First-principles data

Zr2InN0.5C0.5 (P6_3/mmc), randomly substituted solid solution / r2SCAN / average nearest-neighbor distance d(Zr–N): 2.28 angstrom / average nearest-neighbor distance d(Zr–C): 2.29 angstrom
YTi0.75Mn0.25O3 (Pnma), randomly substituted solid solution / r2SCAN+U / average nearest-neighbor distance d(Ti–O): 2.03 angstrom / average nearest-neighbor distance d(Mn–O): 2.15 angstrom
Ge0.75Ir0.25O2 (P4_2/mnm), randomly substituted solid solution / r2SCAN (remark: Its Ir was calculated without spin, though such an ion may have a moment. In our three tests the state with spin was the lower, so these values may be a wrong state's) / average nearest-neighbor distance d(Ge–O): 1.90 angstrom / average nearest-neighbor distance d(Ir–O): 1.97 angstrom
Sr2V0.25Cr0.75O4 (I4/mmm), randomly substituted solid solution / r2SCAN+U / average nearest-neighbor distance d(V–O): 1.88 angstrom / average nearest-neighbor distance d(Cr–O): 1.94 angstrom
Ir0.254Al0.746 (Fm-3m), randomly substituted solid solution / r2SCAN / average first-neighbour Ir–Ir interatomic distance: 2.97 angstrom / average nearest-neighbor distance d(Ir–Al): 2.67 angstrom / average first-neighbour Al–Al interatomic distance: 2.80 angstrom
BaZr0.619Sn0.381O3 (Pm-3m), randomly substituted solid solution / r2SCAN / average nearest-neighbor distance d(Zr–O): 2.10 angstrom / average nearest-neighbor distance d(Sn–O): 2.07 angstrom
FeAl0.233Si0.767 (Pm-3m), randomly substituted solid solution / r2SCAN / average nearest-neighbor distance d(Fe–Al): 2.42 angstrom / average nearest-neighbor distance d(Fe–Si): 2.37 angstrom
Cu0.75Ag0.25AlTe2 (I-42d), randomly substituted solid solution / r2SCAN+rVV10 / average nearest-neighbor distance d(Cu–Te): 2.58 angstrom / average nearest-neighbor distance d(Ag–Te): 2.74 angstrom
LuAg3Au (I4/m), randomly substituted solid solution / r2SCAN / average nearest-neighbor distance d(Lu–Ag): 3.00 angstrom / average nearest-neighbor distance d(Lu–Au): 2.93 angstrom / average first-neighbour Ag–Ag interatomic distance: 2.96 angstrom / average nearest-neighbor distance d(Ag–Au): 2.98 angstrom / average first-neighbour Au–Au interatomic distance: 3.02 angstrom
Al0.25Sc0.75F3 (R-3c), random alloy / r2SCAN / average nearest-neighbor distance d(Al–F): 1.82 angstrom / average nearest-neighbor distance d(Sc–F): 2.01 angstrom
MoS1.767Te0.233 (P63/mmc), random alloy / r2SCAN+rVV10 / average nearest-neighbor distance d(Mo–S): 2.41 angstrom / average nearest-neighbor distance d(Mo–Te): 2.70 angstrom
Bi0.25Sc0.75FeO3 (R3c), random alloy / r2SCAN+U / average nearest-neighbor distance d(Bi–O): 2.33 angstrom / average nearest-neighbor distance d(Sc–O): 2.14 angstrom
HgSeTe (Te content 50%) (P3_221), randomly substituted solid solution / r2SCAN+rVV10 / average nearest-neighbor distance d(Hg–Se): 2.55 angstrom / average nearest-neighbor distance d(Hg–Te): 2.70 angstrom
Ga0.933As0.067P (F-43m), randomly substituted solid solution / r2SCAN / average nearest-neighbor distance d(Ga–P): 2.36 angstrom / average nearest-neighbor distance d(As–P): 2.47 angstrom
ZnTeSe (Se content 37.8%) (F-43m), randomly substituted solid solution / r2SCAN+rVV10 / average nearest-neighbor distance d(Zn–Te): 2.62 angstrom / average nearest-neighbor distance d(Zn–Se): 2.48 angstrom
ZnSnSb1.792P0.208 (I-42d), random alloy / r2SCAN+rVV10 / average nearest-neighbor distance d(Zn–Sb): 2.63 angstrom / average nearest-neighbor distance d(Zn–P): 2.39 angstrom / average nearest-neighbor distance d(Sn–Sb): 2.82 angstrom / average nearest-neighbor distance d(Sn–P): 2.59 angstrom